DFT-r2SCAN run on Ni5Al3 (Cmmm) finished: formation energy = -0.6 eV/atom
DFT-r2SCAN run on beta-ZnP2 (P21/c) finished: formation energy = -0.3 eV/atom; vs measured: ZnP2 (phase not stated): formation enthalpy = -24.3 kcal/mol (298 K)
DFT-PBE run on Fe1 Na2 Nb1 O6 (P21/c) finished: formation energy = -1.8 eV/atom
DFT-r2SCAN run on tetragonal barium tungstate finished: formation energy = -2.9 eV/atom; vs measured: formation enthalpy = -407 kcal/mol, or -2.94 eV/atom (298 K)
r2SCAN+U run on alpha-Sr2VO4 (I4/mmm) finished: formation energy = -3.0 eV/atom
DFT-PBE run on orthorhombic calcium titanium oxide (Pnma) finished: formation energy = -3.1 eV/atom; vs measured: formation enthalpy = -397.4 kcal/mol, or -3.447 eV/atom
DFT-r2SCAN run on Li3Mn2GeAs (P4mm) finished: formation energy = -0.5 eV/atom
r2SCAN+rVV10 run on Cl1 Cs5 S2 (Pna21) finished: formation energy = -1.5 eV/atom